First-principles data

r2SCAN+rVV10 predicts that Dy2GeAt2 (No. 166) has a CBM effective mass of 0.35 m₀.
r²SCAN gives ScMgIn2 (Cmcm) an electric field gradient (EFG) Vzz at scandium nuclei of 1.41 ×10²¹ V/m², a quadrupole asymmetry parameter for scandium of 0.50, a Sc quadrupolar coupling constant CQ (absolute value) of 7.51 MHz, a maximum scandium nuclear quadrupole resonance (NQR) frequency of 1.57 MHz, an electric field gradient (EFG) Vzz at magnesium nuclei of 0.43 ×10²¹ V/m² and a quadrupole asymmetry parameter for magnesium of 0.92.
r²SCAN predicts that AuGeSiP3 (No. 8) has a 400–700 nm absorption cross section per volume of a sphere in water in the small-particle limit of 6.0 μm²/μm³ and a 700–1350 nm absorption cross section per volume of a sphere in water in the small-particle limit of 1.4 μm²/μm³.
r²SCAN predicts that CaAgSb (calcium silver antimonide) (No. 189) has a spectral position of the reflectivity minimum of 420 nm and a R_min at the reflectivity dip of 48 %.
r2SCAN+U predicts that CaMnGeO4 (Pnma) has a separation of the two highest valence bands in the VBM spin channel of 0.00 eV.
HSE06 gives Rb2AgCl2F2 (No. 139) a calculated bandgap of 0.00 eV.
r²SCAN predicts that Sr2CuSbS5 (No. 36) has a shear modulus μ of 22.3 GPa, a modulus of elasticity of 57.8 GPa, a Poisson's ratio ν of 0.29, a density ρ of 4.16 g cm⁻³, a K of 44.5 GPa and a universal elastic anisotropy (AU) of 1.5.
r²SCAN gives Np5PS4 (No. 87) an unsigned on-site spin magnetic moment (Np, w/ SOC) of 3.44 μ_B and a net spin moment μS from a spin-orbit calculation of 0.18 μB per formula unit.
r2SCAN+U+rVV10 gives C8H8Cu3Na2O16 (No. 2) a formation energy of -1.05 eV atom⁻¹.
r²SCAN gives CaLaCuAu (F-43m) a calculated bandgap of 0.00 eV.
r2SCAN+U gives Sr2Cu2FeAlO7 (Ima2) a magnetic moment per atom of 0.00 Bohr magnetons per atom.
r2SCAN+U gives CeAl2AmO6 (Imm2) an Am 6d orbital occupancy per atom of 1.1, an occupied Am 6d band center relative to the Fermi level of -4.91 eV, an Am 5f orbital occupancy per atom of 6.3, an occupied Am 5f band center relative to the Fermi level of -1.01 eV, an O 2p orbital occupancy per atom of 5.0 and an occupied O 2p band center relative to the Fermi level of -4.44 eV.